{"formula": "3R-MoSSe", "sg": "R3m", "xc": "optB86b-vdW", "calculated minimum vertical band gap [eV]": 1.674}
{"formula": "zirconium selenide (ZrSe₃)", "sg": "P2₁/m, #11", "xc": "rev-vdW-DF2", "remark": "doubtful: the gap is so narrow that the bands may be crossed or inverted", "calculated minimum vertical band gap [eV]": 0.432}
{"formula": "KCaCO3F", "sg": "P-6m2", "case": "(11-20) surface, 10.3 Å film", "xc": "vdW-DF-cx", "calculated minimum vertical band gap [eV]": 4.385}
{"formula": "hafnium zirconium oxide (HfZr₃O₈)", "sg": "Immm, #71", "case": "(001)-oriented surface, 6.9 Å thick film", "xc": "hybrid DFT (HSE06)", "calculated minimum vertical band gap [eV]": 5.298}
{"formula": "(11-20) Li₂HCl surface", "sg": "R-3m, #166", "case": "11.6 Å thick film", "xc": "DFT (r2SCAN)", "calculated minimum vertical band gap [eV]": 4.322}
{"formula": "LiI", "sg": "Fm-3m", "xc": "RPBE", "calculated minimum vertical band gap [eV]": 4.633, "experiment": "band gap = 6.1 eV (rock salt, mostly low-temperature values)"}
{"formula": "Ca2VN3", "sg": "C2/c", "case": "(001) surface, 11.5 Å film", "xc": "DFT-PBEsol", "calculated minimum vertical band gap [eV]": 1.602}
{"formula": "Zn₂SSe", "sg": "P3m1, #156", "xc": "revTPSS", "calculated minimum vertical band gap [eV]": 1.766}